DFT results

Crystal, System, Theory, Length of the new N-H bond in the product [Å]
β-Si3N4(0001) surface with 6.0 F atoms and 6.0 NH groups per nm², "etch step (*N)SiF3 + HCl(g) → *NH + SiClF3(g) (HCl breaking the last Si-N back bond; once the site has reacted with 2 HF), A_cell = 1.50 nm²", r2SCAN+rVV10, 1.01